Computed values

At the PBEsol level, barium gallium silicide (BaGaSi) in #47 shows a density of electronic states g(E) within roughly 0.2 eV on either side of the Fermi level of 0.499 states/eV per atom, a free-carrier plasma energy averaged over all directions of 3.164 eV and a direction-averaged resistivity scaling figure of merit (ρ$_{0λ}$) of 23.26 10⁻¹⁶ Ω m². According to PBEsol, TaVMoRu in P4mm has a density of electronic states g(E) within roughly 0.2 eV on either side of the Fermi level of 0.463 states/eV per atom, a mean Fermi velocity ⟨v$_F$⟩ of 3.751 10⁵ m/s, a Voigt–Reuss–Hill shear modulus of 108.1 GPa, a modulus of elasticity (Hill average) of 284.5 GPa, an elastic tensor component C$_{11}$ of 448.5 GPa and an elastic tensor component C$_{12}$ of 160.0 GPa. According to PBEsol, Zr4TiGa in P4/mmm has a density of electronic states g(E) within roughly 0.2 eV on either side of the Fermi level of 1.102 states/eV per atom, a Voigt–Reuss–Hill shear modulus of 35.00 GPa, a modulus of elasticity (Hill average) of 94.60 GPa, an elastic tensor component C$_{11}$ of 158.5 GPa, an elastic tensor component C$_{12}$ of 63.68 GPa and an elastic tensor component C$_{13}$ of 94.14 GPa. At the r2SCAN+D3(BJ) level, SrAl in R-3m shows a density of electronic states g(E) within roughly 0.2 eV on either side of the Fermi level of 0.513 states/eV per atom and a mean Fermi velocity ⟨v$_F$⟩ of 3.378 10⁵ m/s. According to r2SCAN, intermetallic MgGa$_5$ in #189 (remark: doubtful) has a density of electronic states g(E) within roughly 0.2 eV on either side of the Fermi level of 0.349 states/eV per atom. According to rev-vdW-DF2, intermetallic LaScNi$_2$Sn$_2$ in #164 (3 GPa) has a density of electronic states g(E) within roughly 0.2 eV on either side of the Fermi level of 0.480 states/eV per atom. According to PBEsol, NiCuAl in Amm2 has a density of electronic states g(E) within roughly 0.2 eV on either side of the Fermi level of 0.365 states/eV per atom, a Voigt–Reuss–Hill shear modulus of 59.59 GPa, a modulus of elasticity (Hill average) of 155.7 GPa, a polycrystalline Poisson's ratio ν (Hill average) of 0.306, a longitudinal wave velocity of the polycrystalline aggregate of 5.949 km s⁻¹ and a polycrystalline transverse sound velocity of 3.145 km s⁻¹. According to LDA, corundum-type Ti$_2$O$_3$ has a density of electronic states g(E) within roughly 0.2 eV on either side of the Fermi level of 0.542 states/eV per atom.